At the DFT-r2SCAN level, Pd$_2$CuAu intermetallic in #160 shows a modulus of the gold nuclear quadrupole coupling e²Qq/h of 42.3 MHz and a highest NQR transition frequency for Au of 21.2 MHz. At the DFT-r2SCAN level, the 193Ir Mössbauer parameters of Fe$_5$IrAl$_6$ intermetallic in #65 shows a quadrupole splitting ΔE$_Q$ of Ir of 3.61 mm/s, an EFG V$_{zz}$ (Ir) of 22.9 ×10²¹ V/m² and a η$_Q$(Ir) of 0.35. At the r2SCAN with spin–orbit coupling level, Co$_2$Pt intermetallic in #12 shows a m$_{orb}$(Pt) for M ∥ [−0.70 0 1] of 0.089 μ_B and a Pt orbital moment for magnetization along the b axis of 0.099 μ_B. According to HSE06 with spin–orbit coupling, full-Heusler Fe$_2$NbAl has a thermoelectric power of the undoped crystal at 600 K of -103 μV/K and a thermoelectric power of the undoped crystal at 900 K of -78 μV/K.